crystal  symmetry  experiment  theory  computed least direct gap [eV]
chalcopyrite CdSiAs2  I-42d  band gap 1.52 eV  DFT-HSE06  1.43
ZnInAlSe4  I-4  -  DFT-HSE06  2.35